Computed values

Crystal, Space group, Functional, Result
AuScOSe, P2221, DFT-r2SCAN, closest Sc–O contact distance 2.12 Å; closest Au–Se contact distance 2.38 Å
Tc2PdCsO8, #12, DFT-r2SCAN, closest Tc–O contact distance 1.72 Å; closest Pd–O contact distance 2.07 Å; closest Cs–O contact distance 3.11 Å